Simulation summary

## monoclinic ordered MgSnP₁.₅As₀.₅ (C2, no. 5), Ag-on-Mg substitution (Ag_Mg), 1 out of 12
DFT (PBEsol) results
calculated widest gap near the Fermi level: 0.830 eV
calculated gap between filled and empty levels: 0.000 eV

## CuIn (I4/m)
r2SCAN-L results
density of states within about 0.4 eV of the Fermi level: 0.364 states/eV per atom

## monoclinic YScAlInN₄ (P2/m, no. 10)
GW (G0W0 from PBEsol) results
calculated band gap: 2.39 eV

## tetragonal Ta₇Mo (P4/mmm, no. 123), Re-on-Mo substitution (Re_Mo), 1 out of 4
BEEF-vdW results
density of states within about 0.4 eV of the Fermi level: 1.181 states/eV per atom

## monoclinic SrCu₁₂ (C2/m, no. 12), neutral Cu self-interstitial (Cuᵢ), supercell size: 26 atoms, chemical potential limit: Cu-rich
DFT (PBEsol) results
formation energy: 1.49 eV

## La5GeSe4 (I4/m), neutral Ge-on-Se antisite, 30-atom cell
DFT (PBEsol) results
density of states within about 0.4 eV of the Fermi level: 0.439 states/eV per atom

## ScAgSe2 (P-3m1)
PET-MAD-S 1.6+D3(BJ) (machine-learned potential) results
bulk modulus: 71 GPa

## CrCuAl (P4/nmm), neutral Al-on-Cu antisite, 24-atom cell, from the pure elements
r2SCAN+rVV10 results
formation energy: 0.34 eV

## tetragonal ordered Mg₀.₂₅Cd₀.₂₅Zn₀.₅O (I4̄2m, no. 121), neutral Cd vacancy (V_Cd), 32-atom supercell
hybrid DFT (HSE06) results
net spin moment of the cell: 2 μB
largest spin moment on one atom: 0.433 μB

## monoclinic Fe₂Co₄PdPt₅ (Cm, no. 8)
EAM (force field) results
shear modulus (Hill average): 62.07 GPa
Young's modulus (Hill average): 169.5 GPa
highest zone-centre vibration of the computed cell: 276.2 cm⁻¹
Poisson's ratio (Hill average): 0.365
longitudinal speed of sound in a polycrystal: 4.389 km/s
transverse speed of sound in a polycrystal: 2.021 km/s

## hexagonal Ta₄AuC₂As(112̄0) surface (P6̄m2, no. 187), 8.1 Å thick film
DFT (PBEsol) results
calculated band gap: 0.00 eV

## monoclinic ScTe₂ (C2/m, no. 12), W-on-Sc substitution (W_Sc), 1 out of 10
r2SCAN-L results
density of states within about 0.4 eV of the Fermi level: 0.322 states/eV per atom